{"compound": "orthorhombic LuSeCl", "space_group": "Pmmn", "method": "MS2", "remark": "doubtful: it includes the strain energy of another functional's geometry", "E_form [eV atom⁻¹]": -2.09}
{"compound": "SrPdIn3Ga", "space_group": "Cm", "system": "-1% uniaxial strain along [010]", "method": "GGA-PBEsol", "volume [Å^3/atom]": 22.7}